Calculated properties

Tl2ZnSe4 (space group P1) | r²SCAN | electronic contribution to the dielectric constant from r2SCAN 12.13
NaTaO$_2$ (space group P6$_3$/mmc) | r²SCAN | electronic contribution to the dielectric constant from r2SCAN 6.98